Simulation summary

Cs₂NiPo₂(0 1 0) surface (Immm, orthorhombic), 12.6 Å film; DFT-PBEsol; vacuum work function: 3.34 eV
CrO₄Pd(1 1 0) surface (I4₁md, tetragonal), 8.9 Å film; PET-OMat-S (machine-learned potential); surface energy per unit area: 1.11 J m-2
AlInSe₂ (Cc, monoclinic), Arᵢ[0], 32-atom cell, from the pure elements; MACE-MPA-0 (machine-learned potential); defect formation enthalpy ΔHf: 0.81 eV
BaSrZn₂ (R3m, rhombohedral), La(Ba), 1 in 7; DFT-PBEsol; length of lattice vector a: 4.512 Å; cell parameter along the c axis: 23.48 Å; average of the 6 shortest interatomic distances from the doping site: 3.095 Å; relative variation of the volume per atom: -1.438 %
CaCu₂Sr₂ (P4/mbm, tetragonal), Arᵢ[0], 30-atom cell; DFT-HSE06; density of states within about 0.4 eV of the Fermi energy: 0.555 states/eV per atom
O₆ThTiZr (Cm, monoclinic); r²SCAN+D3(BJ)-ATM; hole conductivity effective mass (directional harmonic mean): 1.588 m_0
AuCaGeZn₂ (I4mm, tetragonal), Ge(Au)[0], 25-atom cell; DFT-r2SCAN; avg. 1NN radial relaxation around the defect (+ outward, − inward): -0.003 Å; largest host-atom relaxation distance: 0.072 Å
Al₃FeSi₂ (Pbcn, orthorhombic), Zn(Fe), 12.5% Zn; WC; density of states within about 0.4 eV of the Fermi energy: 0.258 states/eV per atom
Al₂MgO₄ spinel (Fd3̄m, cubic), S(O), 1 in 32; DD-RSH-CAM; calculated largest gap near EF: 7.810 eV; calculated E_LUMO − E_HOMO: 7.810 eV
AuClFrI₂(1 0 0) surface (I4/mmm, tetragonal), 8.1 Å film; HISS; calculated Eg: 2.25 eV
Fr2RbGaF6 (Fm-3m), neutral Fr vacancy, 30-atom cell; DFT-r2SCAN; total magnetic moment per cell: 1 μ_B; highest spin moment of any atom: 0.102 μ_B
Al₂GaN₂P(112̄0) surface (P3m1, trigonal), 6.7 Å film; DFT-r2SCAN; average nearest-neighbor distance: 1.925 Å; film thickness (nucleus to nucleus): 6.316 Å; shortest interatomic distance d_min: 1.812 Å
HfO₅Y₂(0 0 1) surface (Cmcm, orthorhombic), 10.8 Å film; vdW-DF-C09; EA: 1.07 eV
C₃Sc₄ (I4̄3d, cubic), Ti(Sc), 1 in 32; DFT-PBEsol; substitution energy: 0.28 eV
AsMn₄Ru₈Sb₃ (Pm3̄m, cubic); MACE-MPA-0 (machine-learned potential); isotropic aggregate VS: 2.740 km s⁻¹; θD from elastic constants: 373.3 K
Ti5Si (Cmmm); DFT-PBEsol (remark: doubtful: it relaxed to a cell whose proportions differ from the given one's by over 8%); atomic volume: 15.6 Å³/atom
Mg₅Si₃ (Fmmm, orthorhombic), Ge(Si) (5-fold site), 1 in 12; DFT-HSE06; density of states within about 0.4 eV of the Fermi energy: 0.245 states/eV per atom
InMgS₄Sc (Imma, orthorhombic), O(S) (next to 1 In, 1 Mg and 2 Sc), 1 in 16; DFT-HSE06; calculated largest gap near EF: 1.712 eV; calculated E_LUMO − E_HOMO: 1.712 eV
CMo₂NTi₂ (Imm2, orthorhombic); DFT-r2SCAN; atomic volume: 12.6 Å³/atom
AgAs₂(0 0 1) surface (P2₁/c, monoclinic), 15.4 Å film; rev-vdW-DF2 (remark: doubtful: it includes the strain energy of another functional's geometry); surface energy per unit area: 0.90 J m-2
Ag2CoAlS4 (C2); DFT-r2SCAN; atomic volume: 20.6 Å³/atom
Cu₂Fe₄ScZr₅ (I4/mmm, tetragonal); SevenNet-0 (machine-learned potential); atomic volume: 16.4 Å³/atom
Co₂SiZn(1 1 0) surface (Fm3̄m, cubic), 7.9 Å film; vdW-DF-cx; calculated Eg: 0.00 eV
CoLa₄Mg (F4̄3m, cubic), Ni(Co), 1 in 4; DFT-HSE06; density of states within about 0.4 eV of the Fermi energy: 0.805 states/eV per atom
B1 MgSe, Ta(Mg), 1 in 27; DFT-HSE06; substitution energy: 3.36 eV
Pb₄SSe₂Te(1 1 0) surface (P4/mmm, tetragonal), 6.2 Å film; DFT-HSE06; average nearest-neighbor distance: 2.816 Å; film thickness (nucleus to nucleus): 3.390 Å; shortest interatomic distance d_min: 2.644 Å
Ir₃Ru(1 1 1) surface (Pm3̄m, cubic), 11.0 Å film; r²SCAN+SOC; density of states within about 0.2 eV of the Fermi energy: 1.208 states/eV per atom
BaRu2O6 (Pbam); DFT-PBEsol; density of states within about 0.4 eV of the Fermi energy: 0.659 states/eV per atom; Hill shear modulus: 68.73 GPa; polycrystalline Young's modulus (Hill): 178.0 GPa; isotropic Poisson ratio (VRH): 0.295; longitudinal sound velocity vl (polycrystalline): 6.096 km s⁻¹; isotropic aggregate VS: 3.287 km s⁻¹
AgPd₁₂Sn₃ (P4/mmm, tetragonal), Sb(Sn) (site 1 of 2), 1 in 6; DFT-r2SCAN; substitution energy: 0.34 eV
Hg₄MgTe₅ (Cm, monoclinic), Ga(Hg) (site 3 of 4), 1 in 12; DFT-PBEsol; calculated E_LUMO − E_HOMO: 0.000 eV
δ′-NNb; DFT-r2SCAN; density of states within about 0.4 eV of the Fermi energy: 0.306 states/eV per atom
FeCo4Ni (P3m1), (11-20) surface, 6.1 Å film; DFT-PBEsol; vacuum work function: 4.51 eV